First-principles data

DFT-r2SCAN gives Nb4CrTe4 in I4/m a net magnetic moment μ of 0.00 μB per atom.
r2SCAN+rVV10 gives Y10C4I11 in C2/m a net magnetic moment μ of 0.00 μB per atom.
DFT-r2SCAN gives LuRb2CsF6 in P2_1 a net magnetic moment μ of 0.00 μB per atom.
r2SCAN+rVV10 predicts that Si2Cl3F in Cm has a net magnetic moment μ of 0.00 μB per atom.
DFT-r2SCAN gives K2Be2TeS4 in C2/m a net magnetic moment μ of 0.00 μB per atom.
optB86b-vdW predicts that ThBiTe in P4/nmm has a net magnetic moment μ of 0.00 μB per atom.
DFT-r2SCAN predicts that FeBiS in P2_1/c has a net magnetic moment μ of 0.00 μB per atom.
r2SCAN+rVV10 predicts that NaCsH2 in P4/nmm has a net magnetic moment μ of 0.00 μB per atom.
DFT-r2SCAN gives V4Mg6As2O21 in C2/m a net magnetic moment μ of 0.00 μB per atom.
r2SCAN+rVV10 gives Rb4BaSrAg2 in R3m a net magnetic moment μ of 0.00 μB per atom.
DFT-r2SCAN gives ReScSi in P-62m a net magnetic moment μ of 0.00 μB per atom.
DFT-r2SCAN gives PbZr2C in P6_3/mmc a net magnetic moment μ of 0.00 μB per atom.
r2SCAN+rVV10 gives Ag2BaS2 in R-3m a net magnetic moment μ of 0.00 μB per atom.
DFT-r2SCAN gives MoHf2Si2 in P4/mbm a net magnetic moment μ of 0.00 μB per atom.
DFT-r2SCAN predicts that In2YbTe3 in I4/mmm (remark: the magnetic order is undecided) has a net magnetic moment μ of 0.04 μB per atom.
DFT-r2SCAN predicts that LuPd2Zn in Fm-3m has a net magnetic moment μ of 0.00 μB per atom.
DFT-r2SCAN predicts that Ir3Zr3Hf2H in P6_3/mcm has a net magnetic moment μ of 0.00 μB per atom.
r2SCAN+rVV10 gives ZnCuMg in P6_3/mmc a net magnetic moment μ of 0.00 μB per atom.
DFT-PBEsol gives RuTiScB2 in Pmc2_1 a net magnetic moment μ of 0.00 μB per atom.
r2SCAN+D4 gives Hg2SO4 (mercurous sulfate) in Pmma a net magnetic moment μ of 0.00 μB per atom.
DFT-r2SCAN gives TiBa3O5 in Amm2 a net magnetic moment μ of 0.00 μB per atom.
DFT-r2SCAN predicts that Tl7Se8 in Fm-3m has a net magnetic moment μ of 0.00 μB per atom.
DFT-r2SCAN predicts that AlAu2 in Pnma has a net magnetic moment μ of 0.00 μB per atom.
DFT-r2SCAN gives Sn2K in P6_3/mmc a net magnetic moment μ of 0.00 μB per atom.